Computed values

| Crystal | Case | Method | Remark | Greatest recoil energy of any of the slab's N atoms [eV] | Greatest recoil energy of any of the slab's H atoms [eV] | Greatest recoil energy of any of the slab's Cl atoms [eV] |
|---|---|---|---|---|---|---|
| (0001) surface of β-Si₃N₄ bearing 6.0 NH₂ and 6.0 NH per nm², with 6.0 NH₂ per nm² replaced by Cl | one impact of a neutral 50 eV Ar atom, 0° incidence (along the normal), aimed 0.1 Å from the top Si atom, passing an Cl 1.7 Å above the top at 1.00 Å and an Si 0.1 Å below the top at 0.10 Å, slab temperature 0 K | r2SCAN molecular dynamics | one trajectory, not a mean | 3.26 | 1.75 | 19.12 |